We ran r2SCAN+U shifted to the HSE06 gap on YWO$_{4}$ (C2) and found that its refractive index at long wavelengths is 2.39, its electronic permittivity is 5.69, its refractive index at 589 nm is 2.24, its birefringence at long wavelengths is 0.181, its birefringence at 589 nm is 0.146 and its onset of direct absorption at 1 per μm is 0.91 eV.
When RbFeNpN3 (P-1) is calculated with r2SCAN meta-GGA, the distance to the next valence band of its spin is 0.15 eV.
When MnHCl4 (C2/c) is calculated with r2SCAN+U+rVV10, the mean electron mass is 2.90 electron masses.
We ran r2SCAN meta-GGA on LaYCr$_{2}$C$_{3}$ (Cm) and found that its states at the Fermi level per eV per atom of its element (La 5d) is 0.47, its states at the Fermi level per eV per atom of its element (La 4f) is 0.064, its states at the Fermi level per eV per atom of its element (Y 4d) is 0.46, its states at the Fermi level per eV per atom of its element (Cr 3d) is 0.98 and its states at the Fermi level per eV per atom of its element (C 2p) is 0.090.
We ran r2SCAN+U shifted to the HSE06 gap on FeCr2TiO6 (P1) and found that its refractive index at 589 nm (at 25° from c) is 2.46, its refractive index at 589 nm (at 36° from b) is 2.52 and its refractive index at 589 nm (at 35° from a) is 2.66.
When Rb3YPu2O9 (P3m1) is calculated with r2SCAN meta-GGA, the net moment is 0.13 μB per atom.
We ran r2SCAN + spin-orbit coupling on CdPoI (C2/m) and found that its valence spin splitting is 0.00 meV, its valence spin splitting coefficient α is 0.00 eV Å, its conduction spin splitting is 0.00 meV and its conduction spin splitting coefficient α is 0.00 eV Å.
When Cs$_{2}$CoU$_{3}$O$_{12}$ (R$\bar{3}$m) is calculated with r2SCAN+U, the hole mass (in the ab plane) is 8.8 m_e and the hole mass (along c) is 1.1 m_e.
When Na$_{2}$Pb$_{3}$ThS$_{6}$ (C2/m) is calculated with r2SCAN+rVV10, the distance to the next valence band is 0.29 eV.
When CeAuBr$_{6}$ (C2/m) is calculated with r2SCAN+rVV10, the band centre from the valence band top (filled shells, Br 4p) is -2.40 eV.
When Cs2LiPuI5 (Cmc21) is calculated with r2SCAN+U, the other spins edge below the valence band top is 3.02 eV and the other spins edge above the conduction band bottom is 0.72 eV.
We ran r2SCAN meta-GGA on Ti$_{2}$Ni$_{4}$Cu$_{3}$ (P$\bar{3}$m1) and found that its unscreened plasma energy of free electrons is 3.19 eV, its least unscreened plasma energy over polarisations is 2.56 eV, its lowest plasmon is 13.98 eV, its sunlight absorbed by an opaque piece is 39 %, its daylight through a 10 nm film is 17 % and its width of hyperbolic range is 0.00 eV.
When Mo$_{2}$CrB$_{2}$ (Immm) is calculated with r2SCAN meta-GGA, the electrons per atom (filled shells, Mo 4d) is 5.1, the band centre from the Fermi level (filled shells, Mo 4d) is -3.35 eV, the electrons per atom (filled shells, Cr 3d) is 5.1, the band centre from the Fermi level (filled shells, Cr 3d) is -2.51 eV, the electrons per atom (filled shells, B 2p) is 2.5 and the band centre from the Fermi level (filled shells, B 2p) is -4.58 eV.
We ran r2SCAN+rVV10 on YCuSnSe$_{3}$ (P2$_{1}$/m) and found that its electrons per atom (filled shells, Se 4p) is 4.7 and its band centre from the valence band top (filled shells, Se 4p) is -2.98 eV.
We ran r2SCAN meta-GGA on Mg2CoIrP2 (Ibam) and found that its nearest neighbours (Co–P) is 2.28 Å, its nearest neighbours (Ir–P) is 2.44 Å and its nearest neighbours (Mg–P) is 2.60 Å.
When Pd$_{3}$Bi$_{2}$Se (C2/c) is calculated with r2SCAN meta-GGA, the field gradient Vzz (Bi) is -17.9 ×10²¹ V/m², the field gradient's asymmetry (Bi) is 0.23, the quadrupole coupling size (Bi) is 182 MHz, the highest NQR line (Bi) is 30.3 MHz, the field gradient Vzz (Se) is 5.21 ×10²¹ V/m² and the field gradient's asymmetry (Se) is 0.80.